Simulation summary

| Crystal | Space group | Theory | Volume [Å^3/atom] |
|---|---|---|---|
| orthorhombic Hf3Ti5Zn2 | Amm2 | r²SCAN | 18 |
| WCr3 | Fm-3m | GGA-PBEsol | 12 |